PBEsol on rescaled r2SCAN geometries gives a free-standing 1.14 nm thick (100) film of Rh in Fm-3m (6 atomic layers, with 6.9 H atoms/nm² adsorbed in an ordered layer on the top face) a density of states at the Fermi level (per atom of the conductor) of 1.24 states/(eV atom).
LDA on PBEsol geometries gives nitrogen atoms inserted at random interstitial positions in Al in Fm-3m, no. 225 (12.0 for every 100 atomic sites of the perfect crystal) a density of states at the Fermi level of 0.35 states/(eV atom).
PBEsol + non-self-consistent spin-orbit coupling on rescaled r2SCAN geometries predicts that a free-standing 0.75 nm diameter [111] nanowire of Ta in Im-3m (7 atoms per repeat) (remark: functionals differ widely on its moments) has a density of states at the Fermi level of 1.69 states/(eV atom).
LDA on PBEsol geometries gives randomly distributed Ge_Si substitutional defects in CoSi2 in Fm-3m, no. 225 (4% of Si sites, equivalent to 2.9 per 100 total lattice sites) a density of states at the Fermi level of 0.32 states/(eV atom).
DFT (r2SCAN) gives a free-standing 0.45 nm diameter [10-10] nanowire of NbSi2 in P6222 (9 atoms per repeat, as Nb3Si6) (remark: partly reconstructed from the ideal cut) a density of states at the Fermi level of 0.373 states/(eV atom).
LDA on PBEsol geometries gives randomly distributed Hf_Si substitutional defects in HfSi in Pnma, no. 62 (12% of Si sites, equivalent to 6.2 per 100 total lattice sites) a density of states at the Fermi level of 0.49 states/(eV atom).
r2SCAN on PBEsol geometries gives randomly placed Al vacancies in Ni2Al3 in P-3m1 (12.0 per 100 lattice sites, or 20% of the Al sites) (remark: the lattice partly rebuilt itself on relaxing; a cell changed shape, which a film might not allow) a density of states at the Fermi level of 0.40 states/(eV atom).
DFT (r2SCAN) predicts that a free-standing 0.43 nm diameter [100] nanowire of RhSi in Pnma (6 atoms per repeat, as Rh3Si3) (remark: partly reconstructed from the ideal cut) has a density of states at the Fermi level of 0.315 states/(eV atom).
DFT (r2SCAN) gives a free-standing [100] nanowire (d = 0.46 nm) of WSi2 in I4/mmm, no. 139 (4-atom W2Si2 repeat unit) (remark: the relaxation wasn't fully converged; magnetic here, unlike the bulk, perhaps spuriously; functionals differ widely on its moments) a density of states at the Fermi level of 0.217 states/(eV atom).
DFT (PBEsol) gives oxygen atoms inserted at random interstitial positions in AlRu in Pm-3m, no. 221 (6.1 for every 100 atomic sites of the perfect crystal) a density of states at the Fermi level of 0.64 states/(eV atom).
DFT (PBEsol) gives amorphous Ru80N20 (melt-quenched) (remark: a learned potential made the glass) a density of states at the Fermi level of 0.87 states/(eV atom).
DFT (PBEsol) gives disorder due to antisite defects in Al3Os2 in I4/mmm, no. 139 (long-range order parameter 0.75, where 1 is ordered and 0 random, begun with parallel moments) a density of states at the Fermi level of 0.36 states/(eV atom) and an energy above the perfect crystal of 0.166 eV/atom.